formula  case  functional  remark  electronic adsorption energy ΔE_ads, exothermic negative [eV]
O3 adsorption on fluorinated monoclinic ZrO2(001), bridging F coverage 7.5 nm⁻²  adsorbed as the whole molecule, 0.93 per square nanometre  ωB97M-V//r²SCAN+rVV10  not checked against measurements  -0.55